{"compound": "cubic perovskite CsPbBr3", "method": "r²SCAN+rVV10", "net magnetic moment [μB/atom]": 0.0}
{"compound": "TlAcTe2", "space_group": "R-3m", "method": "optB88-vdW", "formation energy [eV/atom]": -1.2}
{"compound": "BiCuF6", "space_group": "P21/c", "method": "r²SCAN", "density [g/cm³]": 5.27, "energy above competing phases [meV/atom]": 36, "cohesive energy [eV/atom]": 3.53}
{"compound": "Sc3VH11", "space_group": "P4/mmm", "method": "r²SCAN", "computed band gap [eV]": 0.0}
{"compound": "Li5Al2Cr3O10", "space_group": "P-1", "method": "GGA-PBE", "formation energy [eV/atom]": -2.3}
{"compound": "perovskite CaFeO3", "space_group": "Pnma", "method": "r²SCAN+U", "lead of parallel spins with both orders on one structure [meV per magnetic atom]": 17.2, "change of the lead of parallel spins for each 1% more volume [meV per magnetic atom]": 0.29, "excess volume of parallel spins over the opposed order [%]": 0.05, "size of the moments with parallel spins over that in the opposed order": 1.01, "size of the change in the lead of parallel spins for 1% more volume [meV per magnetic atom]": 0.29, "size of the change of volume that would bring the two orders level [%]": 50.0}
{"compound": "MnNiGe", "space_group": "P4/nmm", "method": "r²SCAN", "largest atomic moment [μB]": 3.53, "magnetisation [T]": 0.92, "size of the spin polarisation at Fermi level [%]": 2, "lead of parallel spins over the best other order [meV per magnetic atom]": 4}
{"compound": "CaPdAl2", "space_group": "Cmcm", "method": "r²SCAN", "volume [Å³/atom]": 20}
{"compound": "Rb3Fe2Cl9", "space_group": "P63mc", "method": "r²SCAN+U+rVV10", "net magnetic moment [μB/atom]": 0.0}
{"compound": "TlInGe2Se6", "space_group": "P1", "method": "HSE", "computed band gap [eV]": 2.7, "expt.": "TlInGe2Se6 (trigonal, R3): band gap 2.38 eV"}
{"compound": "CeBi3O4Br4", "space_group": "Pmm2", "method": "r²SCAN+rVV10", "density [g/cm³]": 7.59, "cohesive energy [eV/atom]": 4.21}
{"compound": "LiMnTe2", "space_group": "Pnnm", "method": "r²SCAN", "net magnetic moment [μB/atom]": 1.0}